Compound & Space group & Case & Theory & Remark & Result \\
\hline
Al3Ga2Sc3P8 & Cmm2 & -1.6% (001) biaxial strain & PET-MAD-S 1.6 (machine-learned potential) & - & strain energy Es 3.583 meV/atom; average in-plane stress (tensile positive) -1.598 GPa \\
Ca2CdPBi & Cmc21 & uniaxially strained by -0.75% along [100] & SevenNet-l3i5 (machine-learned potential) & doubtful: it relaxed to a cell whose proportions differ from the given one's by over 8% & strain energy Es 0.206 meV/atom; uniaxial stress (tension positive) -0.321 GPa \\
Ag3Zn6Ga2BO12 & I222 & +0.75% biaxial strain in the (010) plane & r²SCAN & - & strain energy Es 0.454 meV/atom; average in-plane stress (tensile positive) 0.829 GPa \\
dibarium trisilicate & P21 & +1.5% (001) biaxial strain & rigid-ion Morse (force field) & - & strain energy Es 1.434 meV/atom; average in-plane stress (tensile positive) 0.910 GPa \\
Ga4CdP4S & R3m & +1.5% (10-10) biaxial strain & r²SCAN & - & strain energy Es 4.664 meV/atom; average in-plane stress (tensile positive) 2.487 GPa \\
L12 Cu3Pd & Pm-3m & uniaxially strained by -0.75% along [110] & GGA-PBEsol & - & strain energy Es 0.423 meV/atom; uniaxial stress (tension positive) -1.386 GPa \\
Ni3Au4 & I4/mmm & +2.4% uniaxial strain along [100], other dimensions held & PET-OMat-S (machine-learned potential) & - & strain energy Es 4.217 meV/atom; uniaxial stress (tension positive) 3.634 GPa \\
cubic potassium hexachlororhenate(IV) & - & uniaxially strained by -1.5% along [001] & MACE-MPA-0 (machine-learned potential) & not the ground state & strain energy Es 0.239 meV/atom; uniaxial stress (tension positive) -0.170 GPa \\
CdCu2GeS2Te2 & Fmm2 & uniaxially strained by +0.75% along [001] & SOGGA & - & strain energy Es 0.138 meV/atom; uniaxial stress (tension positive) 0.296 GPa \\
Al2B3P4As & R3m & -3% biaxial strain in the (0001) plane & SevenNet-l3i5 (machine-learned potential) & - & strain energy Es 17.00 meV/atom; average in-plane stress (tensile positive) -6.283 GPa \\
scheelite-type yttrium orthovanadate & I41/a & uniaxially strained by -4.5% along [001] & r²SCAN & - & strain energy Es 14.16 meV/atom; uniaxial stress (tension positive) -8.472 GPa \\
Ni3Pt2Co2 & R-3m & uniaxially strained by -2.4% along [1-100] & EAM (force field) & - & strain energy Es 3.467 meV/atom; uniaxial stress (tension positive) -3.804 GPa \\